DFT results

Compound	Symmetry	System	Theory	Remark	Result
monoclinic hafnia	-	Cuᵢ–Y_Hf pair, charge state -1, total spin 1/2, approximate point group C1	r²SCAN on HSE06 geometries	this charge is never the stable one	total copper spin population 0.27 electrons; total hafnium spin population 0.36 electrons; total oxygen spin population 0.37 electrons; total yttrium spin population 0.00 electrons
alpha-quartz SiO2	P3221	Sn on Si's site next to interstitial Cu, charge 0, spin 1/2, about C1 symmetry	PBEsol on HSE06 geometries	this charge is never the stable one	total copper spin population 0.04 electrons; total oxygen spin population 0.54 electrons; total silicon spin population 0.02 electrons; total tin spin population 0.41 electrons
B4 zinc(II) oxide	-	Mg_Zn–Cu_Zn pair, net charge +1, spin quantum number 1, approx. C1 local symmetry	DD-PBE0 on HSE06 geometries	-	total copper spin population 1.00 electrons; total magnesium spin population 0.00 electrons; total oxygen spin population 0.96 electrons; total zinc spin population 0.04 electrons
rutile stannic oxide	-	Cu_Sn center, defect charge 0, electron spin 3/2, point symmetry close to C_2v	PBEsol on HSE06 geometries	the ground state is unsure	total copper spin population 0.94 electrons; total oxygen spin population 2.07 electrons; total tin spin population 0.00 electrons